r²SCAN shifted to the HSE06 gap run on Zr3Ni4Sb2As2 (#121) finished: refractive index at 589 nm (E ⊥ c) = 4.80, c-axis refractive index at 589 nm = 4.63
r2SCAN run on Hf2PtAs (#11) finished: interband ε_2 averaged over 800–2500 nm = 28
r²SCAN+rVV10 run on Ba4GeBr3 (#13) finished: shear elastic modulus = 13.5 GPa, Young's modulus = 34.6 GPa, Poisson's ratio = 0.28, mass density = 4.77 g/cm^3, B = 26.3 GPa, Ranganathan–Ostoja-Starzewski anisotropy index = 3.1
r2SCAN run on Fe2RuSi (#99) finished: cell volume per atom = 12 Å3/atom
r2SCAN run on ZnSiAs2 (#160) finished: C11 = 121 GPa, C12 = 60.3 GPa, C13 = 31.2 GPa, C33 = 138 GPa, C44 = 36.8 GPa, C14 = -8.5 GPa
r²SCAN+rVV10 run on RaPbI4 (#12) finished: electron m* (∥ b) = 0.23 m_0, electron effective mass at 5° from the a axis = 0.85 m_0, m_e* (5° from c*) = 3.0 m_0
r²SCAN shifted to the HSE06 gap run on Ba2PbO3 (#2) finished: refractive index n for 589 nm light polarised at 53° to the c axis = 2.08, n(589 nm) at 21° from the b axis = 2.13, RI at 589 nm (vibration direction 37° from a) = 2.19
r²SCAN + SOC run on C14H8N2 (#15) finished: band gap E_g including spin-orbit coupling (r2SCAN) = 3.01 eV
r2SCAN run on Li2UZr2S6 (#12) finished: Li-site V_zz = 0.03 ×10²¹ V/m², Zr-site V_zz = -1.28 ×10²¹ V/m², EFG asymmetry parameter η at the Zr site = 0.96, Zr quadrupolar coupling magnitude = 5.45 MHz, highest Zr NQR frequency = 1.45 MHz
r2SCAN run on Cr2Pt8P (#123) finished: abs(m_spin) on Cr (SOC) = 3.17 μB, net spin magnetic moment including spin–orbit interaction = 6.31 μB per formula unit
r2SCAN run on BaCePt2As2 (#164) finished: lightness in the CIE L*a*b* color space = 69, a* = 0.00, CIELAB yellow-blue coordinate b* = 8, C* value in CIELAB color space = 8
r2SCAN run on Mg2Pt3Al2 (#166) finished: volume-specific absorption cross-section σ_abs/V of a small sphere in H₂O (400–700 nm) = 21 μm²/μm³, volume-specific absorption cross-section σ_abs/V of a small sphere in H₂O (700–1350 nm) = 5.6 μm²/μm³
r2SCAN run on VCoIr (#194) finished: interband contribution to ε_2 at 3 eV = 35, interband contribution to ε_2 at 5 eV = 9.5
r²SCAN+rVV10 run on Rb3Pm2HoTe6 (#12) finished: valence-band separation E_v1 − E_v2 = 0.00 eV
r2SCAN run on CuNiS2 (#122) finished: magnetic moment per atom = 0.0 μB per atom
r2SCAN run on NiAuSi2 (#164) finished: plasma frequency = 6.20 eV, rms band velocity at the Fermi level = 7.81 ×10⁵ m/s, resistivity–mean free path product (ρλ) = 10.9 ×10⁻¹⁶ Ω m², lowest free-carrier plasma energy = 4.25 eV, ħω_p (max) = 6.98 eV, figure of merit ρλ along the optimal transport axis = 9.19 ×10⁻¹⁶ Ω m²